First-principles data

Formula & System & Method & Remark & Expansion across the wall [pm] \\
\hline
(21-30) 180° domain wall in wurtzite GaN & IDB*-type boundary kinked every 2½ cells, advancing by displacement of its kinks, biaxially strained by +5% in the plane normal to the polar axis & r2SCAN+rVV10 & this method missed its lab check & 6 \\